BEEF-vdW gives V$_{3}$S$_{2}$ [I4/mmm] a density of states within about 0.2 eV of the Fermi level of 0.688 states/eV per atom. DFT-r2SCAN predicts that SrCaSn [Pnma] has an energy of formation of -0.8 eV per atom. DFT-HSE06 gives ScSnN [P-6m2] a volume of 17 Å³ per atom. PBEsol+DMFT predicts that CrPt$_{2}$Pd [P4/mmm] has a largest lasting moment of a d shell in the paramagnet of 3.698 μB and a largest instantaneous moment of a d shell of 3.904 μB. r²SCAN+D3(BJ) predicts that PtTe$_{2}$ [P-3m1] has a lattice constant a of 4.040 Å, a lattice constant c of 5.262 Å, a density of 10.05 g/cm³, a mean distance to the nearest neighbour of 2.700 Å and a mean distance from Te to its 3 nearest neighbours of 2.700 Å. Experimentally, it has a = 4.01, c = 5.2 Å (CdI2 type (C6)) and a density of 10.16 g/cm³ (moncheite). DFT-HSE06 gives Ba$_{3}$PbTa$_{2}$O$_{9}$ [P-3m1] a calculated smallest direct gap of 3.924 eV. DFT-r2SCAN gives SrMoF$_{6}$ [I4/m] (+2% axial strain along [110] at fixed cross-section) a net moment of 0.2 μB per atom. DFT-r2SCAN gives Ba4PtPd [C2/m] a lowest optical phonon at the zone centre (negative if imaginary) of 37.49 cm⁻¹. optB88-vdW predicts that 211 MAX phase V$_{2}$AlC (uniaxially strained by -3% along [11-20]) has a density of states within about 0.2 eV of the Fermi level of 0.572 states/eV per atom, an energy relative to the unstrained cell of 10.08 meV/atom and a uniaxial stress, positive in tension of -9.149 GPa. DFT-HSE06 predicts that CsAlSi [P6$_{3}$/mmc] has a calculated band gap of 0.5 eV. TM gives cotunnite HfO$_{2}$ [Pnma] an energy of formation of -3.6 eV per atom. Experimentally, HfO2 (phase not stated) has a formation enthalpy of -271.1 kcal/mol, or -3.919 eV/atom (298 K). r²SCAN+SOC predicts that TiTaSb [I4/mmm] (+3.6% shear strain between [001] and [110]) has a density of states within about 0.2 eV of the Fermi level of 0.553 states/eV per atom, an energy relative to the unstrained cell of 3.186 meV/atom and a shear stress of 1.464 GPa. DFT-HSE06 predicts that NbWO$_{4}$ [P2/m] (remark: doubtful: it includes the strain energy of another functional's geometry) has an energy of formation of -1.8 eV per atom. DFT-PBEsol gives NaCdPS$_{4}$ [I-4] an elastic constant C13 of 21.59 GPa, an elastic constant C33 of 27.58 GPa, an elastic constant C44 of 1.52 GPa, a Poisson's ratio (Hill average) of 0.434, a longitudinal speed of sound in a polycrystal of 3.302 km/s and a transverse speed of sound in a polycrystal of 1.131 km/s. r²SCAN+SOC gives Nb$_{2}$Mo [P4/mmm] a volume of 17 Å³ per atom. r²SCAN+rVV10 predicts that NbSnSSe$_{3}$ [P3m1] has a lowest optical phonon at the zone centre (negative if imaginary) of -34.50 cm⁻¹.